Calculated properties

We ran r2SCAN on CaZr<sub>2</sub>Ir<sub>3</sub> in P4/mmm, #123 and found that its reflectance at a wavelength of 450 nm is 38 %, its reflectance at a wavelength of 550 nm is 42 %, its reflectance at a wavelength of 633 nm is 53 % and its reflectance at a wavelength of 650 nm is 55 %.
We ran r2SCAN on YCrIn<sub>5</sub> in P4/mmm, #123 and found that its reflectance at a wavelength of 450 nm is 63 %, its reflectance at a wavelength of 550 nm is 62 %, its reflectance at a wavelength of 633 nm is 63 % and its reflectance at a wavelength of 650 nm is 63 %.
When Fr<sub>2</sub>CrBr<sub>4</sub> in I4/mmm, #139 is calculated with r2SCAN+U+rVV10, the reflectance at a wavelength of 450 nm is 9 %, the reflectance at a wavelength of 550 nm is 7 %, the reflectance at a wavelength of 633 nm is 6 % and the reflectance at a wavelength of 650 nm is 6 %.
We ran r2SCAN+rVV10 on Y6As2Te3Se in C2/m and found that its reflectance at a wavelength of 450 nm is 24 %, its reflectance at a wavelength of 550 nm is 22 %, its reflectance at a wavelength of 633 nm is 19 % and its reflectance at a wavelength of 650 nm is 20 %.
We ran r2SCAN+rVV10 on titanium(IV) selenide in R-3m, #166 and found that its reflectance at a wavelength of 450 nm is 28 %, its reflectance at a wavelength of 550 nm is 29 %, its reflectance at a wavelength of 633 nm is 47 % and its reflectance at a wavelength of 650 nm is 50 %.
When Ti<sub>3</sub>MoZn<sub>2</sub> in P4/mmm, #123 is calculated with r2SCAN, the reflectance at a wavelength of 450 nm is 53 %, the reflectance at a wavelength of 550 nm is 55 %, the reflectance at a wavelength of 633 nm is 53 % and the reflectance at a wavelength of 650 nm is 53 %.
We ran r2SCAN on Y<sub>2</sub>Cu<sub>3</sub>Si in Pmm2, #25 and found that its reflectance at a wavelength of 450 nm is 41 %, its reflectance at a wavelength of 550 nm is 60 %, its reflectance at a wavelength of 633 nm is 65 % and its reflectance at a wavelength of 650 nm is 65 %.
We ran r2SCAN on Ca<sub>3</sub>Ni<sub>3</sub>Zn<sub>8</sub> in Immm, #71 and found that its reflectance at a wavelength of 450 nm is 61 %, its reflectance at a wavelength of 550 nm is 65 %, its reflectance at a wavelength of 633 nm is 67 % and its reflectance at a wavelength of 650 nm is 67 %.
We ran r2SCAN on SrAu<sub>2</sub>Ga<sub>2</sub> in I4/mmm, #139 and found that its reflectance at a wavelength of 450 nm is 65 %, its reflectance at a wavelength of 550 nm is 68 %, its reflectance at a wavelength of 633 nm is 72 % and its reflectance at a wavelength of 650 nm is 71 %.
When LaAg<sub>5</sub>Al<sub>2</sub> in Immm, #71 is calculated with r2SCAN, the reflectance at a wavelength of 450 nm is 57 %, the reflectance at a wavelength of 550 nm is 65 %, the reflectance at a wavelength of 633 nm is 72 % and the reflectance at a wavelength of 650 nm is 73 %.
When Ti<sub>2</sub>S in Pnnm, #58 is calculated with r2SCAN, the reflectance at a wavelength of 450 nm is 52 %, the reflectance at a wavelength of 550 nm is 53 %, the reflectance at a wavelength of 633 nm is 56 % and the reflectance at a wavelength of 650 nm is 56 %.
When TiNiAuZn in F-43m is calculated with r2SCAN, the reflectance at a wavelength of 450 nm is 54 %, the reflectance at a wavelength of 550 nm is 49 %, the reflectance at a wavelength of 633 nm is 52 % and the reflectance at a wavelength of 650 nm is 51 %.
When InGa<sub>3</sub>Bi in C2/m, #12 is calculated with r2SCAN, the reflectance at a wavelength of 450 nm is 82 %, the reflectance at a wavelength of 550 nm is 82 %, the reflectance at a wavelength of 633 nm is 82 % and the reflectance at a wavelength of 650 nm is 82 %.
We ran r2SCAN on LaAuGa<sub>5</sub> in P4/mmm, #123 and found that its reflectance at a wavelength of 450 nm is 65 %, its reflectance at a wavelength of 550 nm is 70 %, its reflectance at a wavelength of 633 nm is 68 % and its reflectance at a wavelength of 650 nm is 67 %.
We ran r2SCAN on YScS2 in R3m and found that its reflectance at a wavelength of 450 nm is 20 %, its reflectance at a wavelength of 550 nm is 50 %, its reflectance at a wavelength of 633 nm is 63 % and its reflectance at a wavelength of 650 nm is 65 %.
When Y<sub>4</sub>HfPd<sub>15</sub> in P4/mmm, #123 is calculated with r2SCAN, the reflectance at a wavelength of 450 nm is 61 %, the reflectance at a wavelength of 550 nm is 53 %, the reflectance at a wavelength of 633 nm is 49 % and the reflectance at a wavelength of 650 nm is 49 %.